First-principles data

gas-phase dissociative electron attachment e⁻ + SeH(tBu) → Se(tBu) + H⁻; r2SCAN-D4//ωB97X-D3(BJ) (remark: not checked against measurements); thermochemical threshold energy at 0 K: 2.51 eV